Computed values

- PdAs$_{3}$ (space group Im$\bar{3}$, No. 204): r2SCAN ρ 6.69 g/cm³, energy relative to competing phases 48 meV per atom, cohesive energy of the solid 3.38 eV per atom, N(E$_{F}$) 0.56 per eV per atom
- Ca$_{2}$TiO$_{4}$ (space group Fd$\bar{3}$m, No. 227): r2SCAN+U ρ 3.39 g/cm³, energy relative to competing phases 87 meV per atom
- Sr$_{3}$LaGa$_{2}$Ir$_{2}$As$_{2}$O$_{6}$ (space group P4mm, No. 99): r2SCAN ρ 7.86 g/cm³, energy relative to competing phases 108 meV per atom, cohesive energy of the solid 5.34 eV per atom, N(E$_{F}$) 0.20 per eV per atom
- Ca5Pb3Zr8O24 (space group R3): r2SCAN ρ 5.89 g/cm³, energy relative to competing phases 34 meV per atom, cohesive energy of the solid 6.56 eV per atom
- hexagonal Bi$_{2}$Ge$_{2}$Te$_{5}$ (space group P$\bar{3}$m1, No. 164): rev-vdW-DF2 ρ 7.09 g/cm³, energy relative to competing phases 8 meV per atom [lab value: density = 7.17 g/cm³ (trigonal, 293 K, calculated from lattice parameters)]
- Tl$_{2}$GaGe$_{3}$SiBO$_{12}$ (space group I$\bar{4}$, No. 82): r2SCAN ρ 5.20 g/cm³, cohesive energy of the solid 5.15 eV per atom
- LaGaGeH (space group P3m1, No. 156): r2SCAN ρ 6.47 g/cm³, energy relative to competing phases 61 meV per atom, cohesive energy of the solid 3.87 eV per atom, N(E$_{F}$) 0.41 per eV per atom
- B4 magnesium oxide: r2SCAN ρ 2.84 g/cm³, energy relative to competing phases 114 meV per atom, cohesive energy of the solid 5.13 eV per atom [lab value: MgO (magnesia, Fm-3m): density = 3.58 g/cm³; MgO (phase not stated): cohesive energy = 5.2 eV per atom (heat of atomization, solid oxide)]
- Cs2PbSi (space group I41/a): r2SCAN ρ 4.83 g/cm³, energy relative to competing phases 10 meV per atom, cohesive energy of the solid 2.49 eV per atom
- Ti$_{5}$CS$_{4}$ (space group R$\bar{3}$m, No. 166): r2SCAN ρ 4.54 g/cm³, energy relative to competing phases 15 meV per atom, cohesive energy of the solid 5.82 eV per atom, N(E$_{F}$) 0.34 per eV per atom
- (NO)(AsF$_{6}$) (nitrosonium hexafluoroarsenate) (space group Pa$\bar{3}$, No. 205): r2SCAN+rVV10 ρ 3.27 g/cm³, cohesive energy of the solid 3.58 eV per atom
- Ti2Nb3Al (space group P-3m1): r2SCAN ρ 6.51 g/cm³, energy relative to competing phases 52 meV per atom, cohesive energy of the solid 5.52 eV per atom, N(E$_{F}$) 0.87 per eV per atom
- IrTe$_{2}$ (iridium ditelluride) (space group Pnma, No. 62): vdW-DF-cx ρ 10.36 g/cm³, energy relative to competing phases 16 meV per atom, N(E$_{F}$) 0.26 per eV per atom [lab value: IrTe2 (P-3m1): density = 10.3 g/cm³ (X-ray density)]
- Na$_{2}$TiTeSe$_{2}$ (space group C2/m, No. 12): r2SCAN+rVV10 ρ 4.32 g/cm³, energy relative to competing phases 16 meV per atom, cohesive energy of the solid 3.72 eV per atom
- CaMg$_{5}$Ta$_{2}$O$_{2}$N$_{6}$ (space group P1, No. 1): r2SCAN ρ 6.21 g/cm³, energy relative to competing phases 62 meV per atom, cohesive energy of the solid 5.51 eV per atom
- TaON (space group Pbca): r2SCAN ρ 9.62 g/cm³, energy relative to competing phases 79 meV per atom, cohesive energy of the solid 7.30 eV per atom